Simulation summary

Formula & Space group & Case & Theory & Remark & Result & expt. \\
\hline
HfPtGe2 & Pmn21 & (100) surface, 3.8 Å film & PBEsol & - & ionization potential 4.23 eV & - \\
InGaAl2O6 & R3 & Sn substituting for In, 1 in 4 & PBEsol & - & lattice constant a 5.053 Å; lattice constant c 13.44 Å; mean distance from the doped site to its 6 nearest neighbours 2.201 Å; change in volume per atom 0.846 % & - \\
GeSiW & C2/m & neutral Si antisite on the Ge site (Si_Ge), simulation box of 36 atoms & PBEsol & - & density of states within about 0.4 eV of the Fermi level 0.195 states/eV per atom & - \\
Mg10AlIn3 & Cm & - & PBE & - & mean distance from In to its 10 nearest neighbours 3.065 Å; mean distance from Al to its 10 nearest neighbours 2.990 Å & - \\
ordered InSnO3I0.5Br0.5 & Fmmm & - & PBE & - & energy of mixing from InSnO3Br and InSnO3I in the Pmmm structure 5.658 meV/atom & - \\
BiSbSeTe2 & R3m & nanosheet, 1 monolayer & LDA & doubtful & electron affinity 4.73 eV & - \\
Ag2Ba2CS(11-20) surface & P-6m2 & 8.5 Å thick film & PBEsol & - & surface energy 0.62 J/m2 & - \\
TiMo & Cmmm & (010) surface, 9.2 Å film & LDA & - & surface energy 2.49 J/m2 & - \\
ZnHgTe2 & R3m & (11-20) surface, 4.5 Å film & PBEsol+D3(BJ) & doubtful: it includes the strain energy of another functional's geometry & surface energy 0.45 J/m2 & - \\
N4OSSi4 & Cm & neutral N-site vacancy (V_N) (site 2 of 2), simulation box of 30 atoms & PBE & - & largest spin moment on one atom 0.165 μB & - \\
BCNb4P2 & P-3m1 & neutral C antisite on the P site (C_P), 32 atoms per supercell, pure elements as reference & PBE & doubtful: it includes the strain energy of another functional's geometry & formation energy 2.06 eV & - \\
ordered Si0.5Ge0.5O2 & C2221 & - & SevenNet-0+D3(BJ) (machine-learned potential) & - & volume 14.1 Å³/atom & - \\
Au2InSbSn2 & P-4m2 & - & PBEsol & - & lattice constant a 4.703 Å; lattice constant c 6.688 Å & - \\
GeTiY & P4/nmm & neutral Ti-site vacancy (V_Ti), 24 atoms per supercell, pure elements as reference & PBEsol & - & formation energy 2.45 eV & - \\
CCr3N3Ta(11-20) surface & P3m1 & 5.5 Å thick film & PBE & doubtful: it includes the strain energy of another functional's geometry & surface energy 2.35 J/m2 & - \\
MoO4Si & Cmmm & - & PBE & without LO-TO splitting & highest zone-center phonon 851 cm-1 & - \\
ordered Cd0.5Zn0.5TiO3 & R3 & Ga substituting for Zn (Ga_Zn), 1 in every 4 substituted & PBEsol & - & largest spin moment on one atom 0.107 μB & - \\
Ba2Ge & Pnma & Ga substituting for Ge (Ga_Ge), 1 in every 8 substituted & PET-OMat-S+D3(BJ) (machine-learned potential) & - & substitution energy 0.92 eV & - \\
ZrO2 & P42/nmc & (100) surface, 9.1 Å film & PBE0@PBE & - & calculated smallest direct gap 5.679 eV & ZrO2 (tetragonal, P42/nmc): smallest direct gap 5.87 eV (film, nanostructure, 5 nm layers in Al2O3 nanolaminate, Al2O3 absorption subtracted, optical transmission and reflection) \\
CaMgSi & - & (010) film, about 9 Å thick & r2SCAN+rVV10 & - & ionization potential 3.43 eV & - \\
As2FeRbZr(100) surface & I-4m2 & 6.3 Å thick film & PBEsol & - & density of states within about 0.2 eV of the Fermi level 0.637 states/eV per atom; spin polarisation near the Fermi level -40.54 %; largest spin moment on one atom 2.432 μB & - \\
ordered In0.5Al0.5Se & - & nanosheet & SevenNet-0 (machine-learned potential) & - & highest zone-centre vibration of the computed cell 363.6 cm⁻¹ & - \\
ordered In0.75Ga0.25As0.5Sb0.5 & Pm & - & revPBE & - & density of states within about 0.4 eV of the Fermi level 0.072 states/eV per atom & - \\
NiSi2(100) surface & I4/mcm & 8.2 Å thick film & SevenNet-l3i5 (machine-learned potential) & - & surface energy 1.09 J/m2 & - \\